- monoclinic HfO2 in P21/c, In on Hf's site next to Mg on Hf's site, charge -1: r2SCAN meta-GGA (remark: such values missed their lab check) initial-state O 1s BE shift vs. pristine bulk (one atom, 1.3 Å from defect center) -0.60 eV, initial-state O 1s BE shift vs. pristine bulk (one atom, 1.8 Å from defect center) 1.79 eV, initial-state O 1s BE shift vs. pristine bulk (one atom, 2.4 Å from defect center) -0.30 eV, initial-state O 1s BE shift vs. pristine bulk (one atom, 2.7 Å from defect center) -0.65 eV, initial-state O 1s BE shift vs. pristine bulk (one atom, 2.9 Å from defect center) -0.31 eV, O 1s binding energy shift from the defect-free crystal in the initial-state approximation, for one atom 3.0 Å from the defect centre (lower value of 2 site types at this distance) -0.58 eV
- cubic Sc2O3 in Ia-3, No. 206, complex of a zirconium atom occupying a scandium lattice site and an interstitial hydrogen atom, charge 0, on the Sc site with 6 O at 2.08 to 2.16 Å: r2SCAN meta-GGA (remark: such values missed their lab check) O 1s binding energy shift from the defect-free crystal in the initial-state approximation, for one atom 1.9 Å from the defect centre (lower value of 2 site types at this distance) 0.14 eV, initial-state O 1s core-level binding energy shift relative to the pristine crystal for an atom 1.9 Å from the defect center (higher value of 2 inequivalent site types at that distance) 0.23 eV, initial-state O 1s BE shift vs. pristine bulk (one atom, 2.0 Å from defect center) 0.32 eV, initial-state O 1s BE shift vs. pristine bulk (one atom, 2.6 Å from defect center) 0.30 eV, initial-state O 1s BE shift vs. pristine bulk (one atom, 2.9 Å from defect center) 0.24 eV, initial-state O 1s BE shift vs. pristine bulk (one atom, 3.0 Å from defect center) -0.01 eV